Computed values

GGA-PBEsol gives Pt3CoGe2Si2 (space group Pm) a formation energy of -0.59 eV per atom.
GGA-PBE gives CsRbTiBr3I3 (space group C2) a volume of 39.9 Å3/atom.
rev-vdW-DF2 predicts that HfMoNbSe6 (space group P3m1) has a volume of 22.0 Å3/atom.
GGA-PBEsol gives FeCo3Ni2 (space group P3m1) (using the FeCo3Pd2 cell parameters) an average nearest-neighbor distance of 2.537 Å and an average nearest-neighbor distance at the 12-coordinate Ni site of 2.582 Å.
LDA predicts that MgHgS2 (space group R3m) has a formation energy of -0.87 eV per atom.
GGA-PBEsol predicts that GeSi2C3 (space group P6_3mc) has an average electron effective mass of 0.44 mₑ.
LAK gives Ga8P3As5 (space group P2) (remark: doubtful: it includes the strain energy of another functional's geometry) a formation energy of -0.51 eV per atom.
PBE+U gives EuMnSi (space group Pnma) a formation energy of -0.14 eV per atom.